Simulation summary

| crystal | space group | functional | remark | result |
|---|---|---|---|---|
| Ba2InSnO6 | Fm-3m | DFT-r2SCAN | - | shear modulus 60.3 GPa; Young's modulus 156 GPa; Poisson ratio 0.30; density 6.80 g/cm³; hydrostatic bulk modulus 129 GPa; universal anisotropy index 0.31 |
| Fe2Ir | C2/m, monoclinic | DFT-r2SCAN | metallic, and in good metals electrons carry most of the heat | bulk over shear modulus 2.42; longitudinal sound speed 5.20 km/s; transverse sound speed 2.68 km/s; mean sound speed 3.00 km/s; Debye temperature 380 K; minimum lattice thermal conductivity 1.1 W/(m K) |